F-terminated amorphous HfO2 (6.7 F nm⁻²), O atom (bonded to H and C, and to Hf of the surface; donating an H bond to O) of intact adsorbed acetylacetone (enol), adsorbate coverage of 0.84 per nm²
functional: r²SCAN ΔSCF on r²SCAN+rVV10 geometries
remark: its lab check passed, but had no case like this; one small patch, and a learned potential made the glass; the surface is metastable, as it has a lower form
O 1s core-level binding energy (CLBE, from the surface's pre-adsorption vacuum level, aligned to one measured peak): 539.91 eV
binding energy offset of the oxygen 1s photoemission peak from the substrate's own peak: 4.28 eV
O 1s initial-state shift vs. the substrate line: 3.05 eV
screening component of the substrate-referenced oxygen 1s binding-energy shift: 1.23 eV

α-cristobalite SiO2(101) surface with 2.4 OSi(CH3)3 and 2.4 OH groups per nm², O atom (in a molecule with no bond to the surface; bonded to H and C; donating an H bond to O) of intact adsorbed tBuCOOH, adsorbate coverage of 0.61 per nm²
functional: PBEsol ΔSCF on r²SCAN+rVV10 geometries
remark: its lab check passed, but had no case like this; one of several forms of this termination; at best metastable, as a reacted form is lower
O 1s core-level binding energy (CLBE, from the surface's pre-adsorption vacuum level, aligned to one measured peak): 538.41 eV
binding energy offset of the oxygen 1s photoemission peak from the substrate's own peak: 1.19 eV

hydroxyl-terminated α-Al2O3(0001) at a bridging OH coverage of 15.3 nm⁻², O atom (in a molecule with no bond to the surface; bonded to C and Si; accepting 2 H bonds from O) of intact adsorbed SiMe3(OEt), adsorbate coverage of 0.73 per nm²
functional: HSE06 ΔSCF on r²SCAN+rVV10 geometries
remark: its lab check passed, but had no case like this
O 1s core-level binding energy (CLBE, from the surface's pre-adsorption vacuum level, aligned to one measured peak): 536.77 eV
binding energy offset of the oxygen 1s photoemission peak from the substrate's own peak: 2.61 eV

bare TiO2 rutile (110) surface, surface O atom (bonded to 2 Ti, and to Ti of the adsorbate; level with the adsorbate-free surface's top heavy atom; one of 2 alike) beside the adsorbed product of the step TiCl4 → TiCl3* + Cl*, adsorbate coverage of 0.87 per nm²
functional: r²SCAN ΔSCF on r²SCAN+rVV10 geometries
remark: its lab check passed, but had no case like this; the product may have lower forms
O 1s core-level binding energy (CLBE, from the surface's pre-adsorption vacuum level, aligned to one measured peak): 535.94 eV
binding energy offset of the oxygen 1s photoemission peak from the substrate's own peak: -0.12 eV
O 1s initial-state shift vs. the substrate line: -0.14 eV
screening component of the substrate-referenced oxygen 1s binding-energy shift: 0.02 eV

(0001) face of wurtzite-structure ZnO after hydroxylation, carrying 5.6 OH bridges per nm², surface O atom (bonded to 2 H and Zn; donating an H bond to Cl, donating an H bond to O; 0.6 Å above the adsorbate-free surface's top heavy atom) beside reacted HCl (split into Cl (on Zn) and H (on O)), adsorbate coverage of 0.92 per nm²
functional: r²SCAN ΔSCF on r²SCAN+rVV10 geometries
remark: its lab check passed, but had no case like this; the slab has an unscreened polarization field; the slab's own field lowers the top's lines by roughly 0.2 eV against the substrate's; other products may be lower
O 1s core-level binding energy (CLBE, from the surface's pre-adsorption vacuum level, aligned to one measured peak): 536.35 eV
binding energy offset of the oxygen 1s photoemission peak from the substrate's own peak: 3.08 eV
O 1s initial-state shift vs. the substrate line: 1.27 eV